Q: What does r2SCAN ΔSCF on r2SCAN+rVV10 geometries give for a surface Hf atom (bonded to 6 O, and to I of the adsorbate; 1.8 Å below the adsorbate-free surface's top heavy atom; one of 2 alike) beside reacted SiI4 (split into I3Si (on Hf and O) and I (on Hf)) on hydroxylated monoclinic HfO2(-111), with 2.3 terminal OH and 2.3 bridging OH per nm² (coverage 0.76 per nm²) (remark: its lab check passed, but had no case like this; other products may be lower; less sure for a transition metal in a compound)?
A: The Hf 4f7/2 BE shift from the substrate signal is -0.02 eV, the initial-state Hf 4f7/2 chemical shift referenced to the substrate signal is 0.06 eV and the Hf 4f7/2 core-level shift from the substrate line (final-state part only) is -0.08 eV.